Computed values

rock salt magnesium monoxide, nearest-neighbor Ga_Mg–Hᵢ pair, charge +1, spin 1/2, about C4v symmetry, nucleus: Ga with 1 H at 1.70 Å and 5 O at 1.85 to 2.12 Å, part of the defect, 1.7 Å from the atom with the most spin by HSE (remark: this charge is never the stable one; the isotropic part lacks core polarization) => isotropic ⁶⁹Ga hyperfine coupling a 4155 MHz, axial ⁶⁹Ga hyperfine coupling b (A∥ = a + 2b) 68.6 MHz
zinc blende gallium monophosphide [F-43m], nearest-neighbor Zn_Ga–V_P pair, charge +1, spin 1/2, about C3v symmetry, nucleus: Ga with 4 P at 2.36 to 2.39 Å, 3.68 Å from the atom with the most spin, mean of 6 alike by r²SCAN on HSE06 geometries (remark: this charge is never the stable one; the isotropic part lacks core polarization; in a test radical the isotropic part was over 25% off the all-electron value) => isotropic ⁶⁹Ga hyperfine coupling a 30.7 MHz, axial ⁶⁹Ga hyperfine coupling b (A∥ = a + 2b) 1.89 MHz